We ran r²SCAN+rVV10 on silicon monotelluride (Cmc2<sub>1</sub>) and found that its root-mean-square displacement of Si along one axis at 0 K is 0.052 Å and its root-mean-square displacement of Te along one axis at 0 K is 0.044 Å.
When 6H-cadmium iodide (P3m1) (at T = 300 K) is calculated with r²SCAN+rVV10, the median MFP of heat-carrying phonons is 12 nm, the median velocity of the phonons responsible for heat conduction is 1.4 km/s and the τ<sub>median</sub> of heat-conducting phonons is 6.9 ps.